## BaAu2(SO4)4 (space group C2/m, No. 12)
r2SCAN shifted to the HSE06 gap results
refractive index n (λ → ∞): 1.77
high-frequency dielectric constant: 3.12
index of refraction at 589 nm: 1.83
static electronic birefringence: 0.259
birefringence Δn at 589 nm: 0.322
V-number: 15

## ZnSb2O(PO4)2 (space group P2_12_12_1, No. 19)
r2SCAN shifted to the HSE06 gap results
refractive index n (λ → ∞): 1.78
high-frequency dielectric constant: 3.16
index of refraction at 589 nm: 1.81
static electronic birefringence: 0.044
birefringence Δn at 589 nm: 0.048
V-number: 37

## Al4SnSe7 (space group Pc, No. 7)
r2SCAN+rVV10 shifted to the HSE06 gap results
refractive index n (λ → ∞): 2.44
high-frequency dielectric constant: 5.96
index of refraction at 589 nm: 2.59
static electronic birefringence: 0.069
birefringence Δn at 589 nm: 0.104
V-number: 12

## Rb3Tl3CrBr8 (space group C2/m, No. 12)
r2SCAN+U+rVV10 shifted to the HSE06 gap results
refractive index n (λ → ∞): 1.76
high-frequency dielectric constant: 3.10
index of refraction at 589 nm: 1.80
static electronic birefringence: 0.041
birefringence Δn at 589 nm: 0.045
V-number: 28

## GdC6N9 (space group Cmcm)
r2SCAN shifted to the HSE06 gap results
refractive index n (λ → ∞): 1.81
high-frequency dielectric constant: 3.27
index of refraction at 589 nm: 1.85
static electronic birefringence: 0.601
birefringence Δn at 589 nm: 0.650
V-number: 30

## UH4I5 (space group I4)
r2SCAN+rVV10 shifted to the HSE06 gap results
refractive index n (λ → ∞): 2.11
high-frequency dielectric constant: 4.47
index of refraction at 589 nm: 2.47
static electronic birefringence: 0.091
birefringence Δn at 589 nm: 0.508
direct absorption edge (α = 1 μm⁻¹): 1.63 eV

## CsY(SeO4)2 (space group P-3, No. 147)
r2SCAN shifted to the HSE06 gap results
refractive index n (λ → ∞): 1.61
high-frequency dielectric constant: 2.59
index of refraction at 589 nm: 1.63
static electronic birefringence: 0.019
birefringence Δn at 589 nm: 0.019
V-number: 56

## Tl2VF6 (space group Immm, No. 71)
r2SCAN+U shifted to the HSE06 gap results
refractive index n (λ → ∞): 1.72
high-frequency dielectric constant: 2.96
index of refraction at 589 nm: 1.75
static electronic birefringence: 0.030
birefringence Δn at 589 nm: 0.033
V-number: 37

## ZrSnBr6 (space group C2/m)
r2SCAN+rVV10 shifted to the HSE06 gap results
refractive index n (λ → ∞): 2.27
high-frequency dielectric constant: 5.15
index of refraction at 589 nm: 2.51
static electronic birefringence: 0.302
birefringence Δn at 589 nm: 0.589
direct absorption edge (α = 1 μm⁻¹): 2.58 eV

## NaPbVF6 (space group P-31c, No. 163)
r2SCAN+U shifted to the HSE06 gap results
refractive index n (λ → ∞): 1.56
high-frequency dielectric constant: 2.43
index of refraction at 589 nm: 1.57
static electronic birefringence: 0.006
birefringence Δn at 589 nm: 0.006
V-number: 49

## TiNF (space group Pmmn, No. 59)
r2SCAN+rVV10 shifted to the HSE06 gap results
refractive index n (λ → ∞): 2.66
high-frequency dielectric constant: 7.09
index of refraction at 589 nm: 2.85
static electronic birefringence: 0.917
birefringence Δn at 589 nm: 1.362
direct absorption edge (α = 1 μm⁻¹): 1.71 eV

## K2BiPuS4 (space group P2/m, No. 10)
r2SCAN+rVV10 shifted to the HSE06 gap results
refractive index n (λ → ∞): 2.33
high-frequency dielectric constant: 5.41
index of refraction at 589 nm: 2.44
static electronic birefringence: 0.206
birefringence Δn at 589 nm: 0.261
direct absorption edge (α = 1 μm⁻¹): 2.77 eV